Calculated properties

TaNb2BiO10 in #8, under 8 GPa pressure | HSE06@PBE | theoretical minimum direct band gap: 3.126 eV
NiCo4Ge2 in #166, (0001)-plane biaxial strain: +0.75% | BEEF-vdW | net magnetization: 0.30 μB per atom
HNiO2 in #31 | rev-vdW-DF2 | reflectivity R(λ = 589 nm): 36.95 % | refractive index at a wavelength of 589 nm: 2.479 | optical constant k at λ = 589 nm: 1.903 | refractive index at a wavelength of 193 nm: 0.838 | optical constant k at λ = 193 nm: 1.049
Ti5Co in P4/mmm | GGA-PBEsol (remark: without LO-TO splitting) | maximum zone-center phonon frequency (no LO-TO splitting): 297 cm⁻¹